Computed values

According to r2SCAN+SOC, the (100) surface of Pt2ZnGa2 in P4/mbm (3.5 Å film) has a density of states within about 0.2 eV of the Fermi level of 0.588 states/eV per atom.
At the PBEsol level, the (001) surface of LaRhIn2 in Cmcm (7.9 Å film) shows a density of states within about 0.2 eV of the Fermi level of 0.726 states/eV per atom.
At the optB86b-vdW level, a two-dimensional structure of tantalum tin platinum sulfide (TaSnPtS6) in Cm, #8 (1 layer) shows a density of states within about 0.2 eV of the Fermi level of 0.398 states/eV per atom.
At the r2SCAN level, the (11-20) surface of Ti6NO2 in P-31m (5.1 Å film) shows a density of states within about 0.2 eV of the Fermi level of 1.231 states/eV per atom.
At the r2SCAN level, the (100) face of NiPS in Pca21, #29 (10.9 Å film) shows a density of states within about 0.2 eV of the Fermi level of 0.436 states/eV per atom.
At the r2SCAN level, the (110) surface of NbW2Mo in Fm-3m (11.2 Å film) shows a density of states within about 0.2 eV of the Fermi level of 0.655 states/eV per atom.
At the r2SCAN+SOC level, the (101) face of Sr-Cu compound Sr2Cu in I4/mcm, #140 (5.1 Å film) shows a density of states within about 0.2 eV of the Fermi level of 0.850 states/eV per atom.
At the LDA level, the (10-11) face of Rh-Pt compound RhPt4 in R-3m, #166 (9.5 Å film) shows a density of states within about 0.2 eV of the Fermi level of 1.905 states/eV per atom.
According to r2SCAN+SOC, the (001) face of Li-Cu-Sn compound Li2CuSn2 in I41/amd, #141 (9.6 Å film) has a density of states within about 0.2 eV of the Fermi level of 0.482 states/eV per atom.
According to HSE06, the (11-20) face of calcium niobium boride (CaNbB4) in P6/mmm, #191 (6.2 Å film) has a density of states within about 0.2 eV of the Fermi level of 0.324 states/eV per atom.
According to WC, iridium germanide (IrGe2) in Fm-3m, #225 has a density of states within about 0.2 eV of the Fermi level of 0.406 states/eV per atom and a mean Fermi velocity of 7.252 10⁵ m/s.
At the LDA level, Cu8As in I4/mmm shows a density of states within about 0.2 eV of the Fermi level of 0.312 states/eV per atom.